{"formula": "neodymium aluminum oxide perovskite", "sg": "R-3c", "xc": "r²SCAN", "density [g/cm³]": 6.86, "energy above competing phases [meV/atom]": -74, "lab value": "density = 7030 kg/m³"}
{"formula": "hexagonal HfTi2", "sg": "P6/mmm", "xc": "GGA-PBEsol", "density [g/cm³]": 8.31, "energy above competing phases [meV/atom]": -6, "states at Fermi level [per eV per atom]": 0.91}
{"formula": "W3B2", "sg": "P4/mbm", "xc": "r²SCAN", "density [g/cm³]": 16.58, "energy above competing phases [meV/atom]": 34, "cohesive energy [eV/atom]": 7.53, "states at Fermi level [per eV per atom]": 0.40}
{"formula": "Cu3Mn3O8", "sg": "P43212", "xc": "r2SCAN+U", "density [g/cm³]": 5.61, "energy above competing phases [meV/atom]": 9}
{"formula": "tetragonal NiPdGe", "sg": "P4/nmm", "xc": "r²SCAN", "density [g/cm³]": 9.75, "energy above competing phases [meV/atom]": -45, "cohesive energy [eV/atom]": 4.65, "states at Fermi level [per eV per atom]": 0.15, "lab value": "density = 9.74 g/cm³ (PbFCl type, X-ray density, X-ray diffraction)"}
{"formula": "monoclinic V3N2", "sg": "C2/m", "xc": "r²SCAN", "density [g/cm³]": 6.11, "energy above competing phases [meV/atom]": 97, "cohesive energy [eV/atom]": 5.81, "states at Fermi level [per eV per atom]": 0.49}
{"formula": "AgCu2PS4", "sg": "I-4", "xc": "r²SCAN", "density [g/cm³]": 4.41, "energy above competing phases [meV/atom]": 41, "cohesive energy [eV/atom]": 3.53}
{"formula": "cubic AlHf3N4", "sg": "Pm-3m", "xc": "r²SCAN", "density [g/cm³]": 11.51, "energy above competing phases [meV/atom]": 298, "cohesive energy [eV/atom]": 6.78, "states at Fermi level [per eV per atom]": 0.27}
{"formula": "cubic ZrFeSb", "sg": "F-43m", "xc": "r²SCAN", "density [g/cm³]": 7.59, "energy above competing phases [meV/atom]": 118, "cohesive energy [eV/atom]": 4.71, "states at Fermi level [per eV per atom]": 0.38}
{"formula": "tetragonal RbInTe2", "sg": "I4/mcm", "xc": "r2SCAN+rVV10", "density [g/cm³]": 5.27, "energy above competing phases [meV/atom]": -83, "cohesive energy [eV/atom]": 3.02}
{"formula": "arsenopyrite-type RuSbTe", "xc": "r2SCAN+rVV10", "density [g/cm³]": 8.75, "energy above competing phases [meV/atom]": -36, "cohesive energy [eV/atom]": 4.39, "lab value": "density = 8.87 g/cm³ (arsenopyrite type, 298 K, X-ray density)"}
{"formula": "orthorhombic Ba4MgSi2N6", "sg": "Fddd", "xc": "r²SCAN", "density [g/cm³]": 5.18, "energy above competing phases [meV/atom]": -13, "cohesive energy [eV/atom]": 4.84}
{"formula": "orthorhombic Fe2CoAl", "sg": "Pmmm", "xc": "r²SCAN", "density [g/cm³]": 6.96, "energy above competing phases [meV/atom]": 80, "cohesive energy [eV/atom]": 4.62, "states at Fermi level [per eV per atom]": 0.62}
{"formula": "(C2H10N2)Br2", "sg": "C2/m", "xc": "r2SCAN+D4", "density [g/cm³]": 2.16, "energy above competing phases [meV/atom]": 79}
{"formula": "cubic Cu6ScO8", "sg": "Fm-3m", "xc": "r2SCAN+U", "density [g/cm³]": 4.85, "energy above competing phases [meV/atom]": 49}
{"formula": "A15 Nb3Os", "sg": "Pm-3n", "xc": "r²SCAN", "density [g/cm³]": 11.43, "energy above competing phases [meV/atom]": -60, "cohesive energy [eV/atom]": 7.16, "states at Fermi level [per eV per atom]": 0.65, "lab value": "density = 11.59 g/cm³"}